crystal & space group & functional & result \\
\hline
intermetallic LaScIn$_{2}$ & P4/mmm & DFT-r2SCAN & La 5d PDOS at E$_{F}$ (states/eV/La atom) 0.74; La 4f PDOS at E$_{F}$ (states/eV/La atom) 0.14; Sc 3d PDOS at E$_{F}$ (states/eV/Sc atom) 0.69; In 5s PDOS at E$_{F}$ (states/eV/In atom) 0.059; In 5p PDOS at E$_{F}$ (states/eV/In atom) 0.28 \\
chromium phosphide (Cr$_{4}$P$_{3}$) & Cmcm & DFT-r2SCAN & Cr 3d PDOS at E$_{F}$ (states/eV/Cr atom) 0.71; P 3p PDOS at E$_{F}$ (states/eV/P atom) 0.16 \\
strontium copper silver antimonide (Sr$_{2}$Cu$_{4}$AgSb$_{3}$) & P$\bar{4}$m2 & DFT-r2SCAN & Sr 4d PDOS at E$_{F}$ (states/eV/Sr atom) 0.23; Cu 3d PDOS at E$_{F}$ (states/eV/Cu atom) 0.11; Ag 4d PDOS at E$_{F}$ (states/eV/Ag atom) 0.038; Sb 5s PDOS at E$_{F}$ (states/eV/Sb atom) 0.016; Sb 5p PDOS at E$_{F}$ (states/eV/Sb atom) 0.39 \\
lanthanum indium oxide (La$_{4}$In$_{2}$O) & I4/mmm & DFT-r2SCAN & La 5d PDOS at E$_{F}$ (states/eV/La atom) 0.45; La 4f PDOS at E$_{F}$ (states/eV/La atom) 0.062; In 5s PDOS at E$_{F}$ (states/eV/In atom) 0.012; In 5p PDOS at E$_{F}$ (states/eV/In atom) 0.26; O 2p PDOS at E$_{F}$ (states/eV/O atom) 0.012 \\
intermetallic Au$_{5}$Zn$_{3}$ & Immm & DFT-r2SCAN & Au 5d PDOS at E$_{F}$ (states/eV/Au atom) 0.077; Zn 3d PDOS at E$_{F}$ (states/eV/Zn atom) 0.005 \\
barium iron arsenide (BaFe$_{2}$As$_{2}$) & I4/mmm & DFT-r2SCAN & Ba 5d PDOS at E$_{F}$ (states/eV/Ba atom) 0.062; Fe 3d PDOS at E$_{F}$ (states/eV/Fe atom) 0.12; As 4s PDOS at E$_{F}$ (states/eV/As atom) 0.005; As 4p PDOS at E$_{F}$ (states/eV/As atom) 0.041 \\
intermetallic CoNiPd$_{2}$ & P4/mmm & DFT-r2SCAN & Co 3d PDOS at E$_{F}$ (states/eV/Co atom) 1.07; Ni 3d PDOS at E$_{F}$ (states/eV/Ni atom) 1.18; Pd 4d PDOS at E$_{F}$ (states/eV/Pd atom) 0.57 \\
intermetallic Ba$_{2}$MgAgZn$_{2}$ & Ibam & DFT-r2SCAN & Ba 5d PDOS at E$_{F}$ (states/eV/Ba atom) 1.25; Ag 4d PDOS at E$_{F}$ (states/eV/Ag atom) 0.039; Zn 3d PDOS at E$_{F}$ (states/eV/Zn atom) 0.005 \\